vdW-DF-C09 predicts that tin bromide (SnBr<sub>2</sub>) (Pnma) (-1.2% biaxial strain parallel to (001)) has an energy relative to the unstrained cell of 0.828 meV/atom and a mean in-plane stress, positive in tension of -0.401 GPa.
DFT-r2SCAN gives Sn2SiGeO8 (Immm) a theoretical band gap of 1.81 eV.
DFT-PBEsol gives a 2D slab of S<sub>4</sub>SbScSn (remark: doubtful) an ionization potential of 5.23 eV.
DFT-PBEsol gives NaAgB2Te4 (I422) (remark: doubtful) a density of states within about 0.2 eV of the Fermi level of 0.089 states/eV per atom.
PBE+D3(BJ) gives VWMo2S8 (P-6m2) (on the lattice of TaWMo2S8) a net magnetic moment of 0.07 μB per atom.
DFT-r2SCAN gives intermetallic TiCo<sub>2</sub>Al (P4/mmm) (-4.5% [001] uniaxial strain) a volume of 12.0 Å³ per atom.
PET-OMat-S (machine-learned potential) predicts that gold bismuth selenide (AuBiSe<sub>2</sub>) (R-3m) has a volume of 24.7 Å³ per atom.
DFT (LDA) gives SnPb2SiGe4 (Amm2) a volume of 26.4 Å³ per atom.
DFT-r2SCAN gives cesium potassium nickel fluoride (CsKNi<sub>2</sub>F<sub>6</sub>) (P4/mmm) a theoretical gap between filled and empty bands at the mesh's k-points, which can be wider than the band gap (0 if under 0.1 eV) of 3.08 eV.
MACE-MPA-0 (machine-learned potential) gives CSi5N8 (R-3m) an elastic constant C44 of 137.8 GPa, a Poisson's ratio (Hill average) of 0.262, a Vickers hardness (empirical estimate) of 25.14 GPa, a longitudinal speed of sound in a polycrystal of 11.67 km/s, a transverse speed of sound in a polycrystal of 6.622 km/s and an elastic Debye temperature of 1084 K.
DFT-r2SCAN gives TaWMo3Cu (R3m) (remark: doubtful: it includes the strain energy of another functional's geometry) a formation energy of 0.23 eV per atom.
MACE-MPA-0 (machine-learned potential) predicts that strontium calcium tin oxide (SrCaSn<sub>2</sub>O<sub>6</sub>) (P4/mmm) (remark: without LO-TO splitting) has a highest zone-center phonon frequency of 773 cm⁻¹.
WC gives BaBiPd<sub>2</sub>Sb (Pmm2) (-2.4% biaxial strain parallel to (001)) a density of states within about 0.2 eV of the Fermi level of 0.545 states/eV per atom.
DFT-r2SCAN gives Zn3S2Se (P3m1) a mean electron effective mass of 0.17 electron masses.
DFT-r2SCAN predicts that HfWO4 (P4/mmm) (remark: doubtful: it includes the strain energy of another functional's geometry) has a formation energy of -2.67 eV per atom.
DFT-PBEsol predicts that hafnium molybdenum nitride (HfMo<sub>2</sub>N<sub>3</sub>) (P-3m1) has a density of states within about 0.4 eV of the Fermi level of 0.360 states/eV per atom and an energy relative to the P-6m2 order of -16.89 meV/atom.